First-principles data

[GGA-PBEsol] (001) face of silicon (2×1 structure, rest of the surface covered with H), band of the scissor of BH2 bonded to two Si (one mode per cell) at the reacting site after the step B2H6(g) → BH3* + BH3(g) (at the two atoms of one dimer (bare Si and bare Si)), lateral cell size 2.4 nm² (remark: not checked against measurements; the product may have lower forms): infrared intensity I⊥ (per cell, field perpendicular to the surface plane) = 6.8 km/mol
[GGA-PBEsol] OH-terminated α-cristobalite SiO2(101) with 4.9 single Si-OH groups per nm², band of the antisymmetric Hf-Cl stretch of Cl bonded to Hf (the higher in wavenumber of 2 such; one mode per cell) at the reacting site after the step Hf-O-H* + HfCl4 → Hf-O-HfCl3* + HCl (earlier: HfCl4 binds at O-H and loses Cl as HCl, then H2O replaces the grafted group's Cl with OH, releasing HCl (three times)), lateral cell size 1.6 nm² (remark: not checked against measurements; the product may have lower forms; less sure, as it couples to atoms that were held): infrared intensity I⊥ (per cell, field perpendicular to the surface plane) = 40 km/mol
[r2SCAN+rVV10] β-Si3N4(0001) with 6.0 Si-H and 6.0 NH per nm², band of the Si-H stretch of SiH bonded to three N (9 modes per cell), lateral cell size 1.5 nm² (remark: not checked against measurements): infrared intensity I⊥ (per cell, field perpendicular to the surface plane) = 310 km/mol